Simulation summary

Task: estimate the DFT (r2SCAN) result for the neutral Ta vacancy in TaMo4 (I4/mmm, tetragonal) (25-atom supercell).
Answer: average outward displacement of the defect's nearest neighbors -0.013 Å and maximum host-atom displacement Δr_max 0.016 Å

Q: What does DFT-PBEsol give for MoRu4Ni3 (Pmm2)?
A: The average volume per atom is 12.6 Å³/atom.

Q: What does HISS+SOC give for the (0 0 1) facet of PtS2 (Fd-3m, cubic) (10.0 Å thick film) (remark: doubtful: it includes the strain energy of another functional's geometry)?
A: The γ_surf is 0.99 J m⁻².

Q: What does DFT-PBEsol give for Mn incorporated on the Cr sublattice in CrNi6Sn (P4/mmm, tetragonal) (1 of 4 replaced)?
A: The electronic DOS in a window of about ±0.4 eV centered on the Fermi energy is 1.020 states/eV per atom, the electron spin polarization in an energy window around EF is 33.83 %, the cell spin magnetic moment is 8.624 μB and the maximum local spin moment is 3.203 μB.

Q: What does hybrid DFT (HSE06) give for C incorporated on the N sublattice (site 2 of 6) in HfZrTi4N6 (P3m1, trigonal) (1 of 24 replaced)?
A: The electronic DOS in a window of about ±0.4 eV centered on the Fermi energy is 0.305 states/eV per atom.

Task: estimate the AM05 result for a thin (100)-oriented layer of Zr2ZnAl (film thickness ca. 11 Å, Miller indices {110} in the underlying tetragonal lattice, Tl substitution at the outermost Al positions).
Answer: work function 3.36 eV

Q: What does rMS-RPBEl give for Mn2FeGaN (P4/mmm, tetragonal)?
A: The electronic DOS in a window of about ±0.4 eV centered on the Fermi energy is 0.478 states/eV per atom, the electron spin polarization in an energy window around EF is 10.58 % and the maximum local spin moment is 1.320 μB.

Task: estimate the DFT (r2SCAN) result for the (1 1 0) facet of Tl2S2Te (Cmc21, orthorhombic) (17.8 Å thick film).
Answer: ionization potential (IP) 4.55 eV